DFT results

- Al2RbCsS4 (space group C2, no. 5): r2SCAN+D4 ε_∞ (isotropic average) 3.288, isotropically averaged refractive index n(λ → ∞) 1.813
- B2NP (space group Pmn21, no. 31): r2SCAN formation enthalpy -0.39 eV atom⁻¹